{"compound": "monoclinic Al4PAsSb2 (0 1 0)", "space_group": "Cm", "system": "d_slab = 6.2 Å", "method": "HSE", "remark": "doubtful: the step to a band edge, which was taken from another method's bands, may not hold here", "IP [eV]": 5.54}
{"compound": "tetragonal Pb2SSe (1 1 0)", "space_group": "P4/mmm", "system": "d_slab = 9.2 Å", "method": "revPBE", "IP [eV]": 4.32}
{"compound": "β-GaAlO3 (1 0 0)", "system": "d_slab = 17.9 Å", "method": "HSE06@PBE", "IP [eV]": 8.44}
{"compound": "Al2InGaSe4", "system": "2D sheet", "method": "PBE+D3(BJ)", "remark": "doubtful", "IP [eV]": 5.92}
{"compound": "InN (indium nitride)", "system": "slab cut parallel to the (110) plane, about 11 Å thick, with aluminum in place of the outermost indium", "method": "GGA-PBE", "IP [eV]": 5.24}
{"compound": "c-boron arsenide (1 1 0)", "system": "d_slab = 6.8 Å", "method": "GGA-PBE", "IP [eV]": 5.23}
{"compound": "Al3InAsSb3", "space_group": "R3m", "system": "(11-20) surface, 13.0 Å film", "method": "PBEsol+D3(BJ)", "IP [eV]": 4.74}
{"compound": "orthorhombic CsRbPt3S4 (1 1 0)", "space_group": "Fmm2", "system": "d_slab = 5.5 Å", "method": "r²SCAN", "IP [eV]": 3.44}